First-principles data

WOF$_2$ adsorbed on the W(110) surface / detailed balance with unit sticking on optB88-vdW//rev-vdW-DF2 (remark: the same calculation in rev-vdW-DF2 missed its lab check on binding energies) / log10 of the desorption rate constant in s⁻¹ at 200 °C -30.5 / log10 of the desorption rate constant in s⁻¹ at 300 °C -22.1 / log10 of the desorption rate constant in s⁻¹ at 400 °C -16.3
α-cristobalite SiO$_2$(101) with 4.9 Q³ silanols/nm², O atom (in C3H7AlO; bonded to C and Al; accepting an H bond from O) of the adsorbed product of the step O-AlMe(OiPr)* + H → O-Al(OiPr)* + CH4 (earlier: AlMe2(OiPr) monomer binds at O-H and loses Me as CH4), coverage 0.61 per nm² / HSE06 ΔSCF on r²SCAN+rVV10 geometries (remark: its lab check passed, but had no case like this; the product may have lower forms) / oxygen 1s ionisation energy referred to the adsorbate-free surface's vacuum level after calibration against a single measured line 536.73 eV / XPS chemical shift of O 1s from the substrate component -1.22 eV
hydroxylated monoclinic ZrO2(-111), with 4.5 bridging OH per nm², reaction OH* + aniline → NHPh* + H2O, 1.33 nm² cell / HSE06-D3(BJ)//r²SCAN+rVV10 (remark: r2SCAN+rVV10 missed its lab check on barriers; includes a rearrangement of the surface) / activation energy E$_a$ referenced to the adsorbed state 0.44 eV
clean Ru(0001) surface, band of the in-plane vibration of H bonded to three Ru (the higher in wavenumber of 2 such; one mode per cell) at the reacting site before the step OMe* + H* → MeOH (earlier: MeOH dissociates at a bond to H), 1.0 nm² cell / r²SCAN+rVV10 (remark: not checked against measurements) / IR intensity per cell with the field normal to the surface 0.1 km/mol